r2SCAN gives AuAsO₄ in C2/c, #15 (at 600 K) a median group velocity of heat-carrying phonons along the direction of highest thermal conductivity of 2.0 km s⁻¹ and a median phonon scattering time for heat-carrying modes in the direction of best heat conduction of 11 ps.

r2SCAN predicts that ZnAlON in Pca2₁, #29 (at 300 K) has a median group velocity of heat-carrying phonons along the direction of highest thermal conductivity of 2.7 km s⁻¹ and a median phonon scattering time for heat-carrying modes in the direction of best heat conduction of 9.7 ps.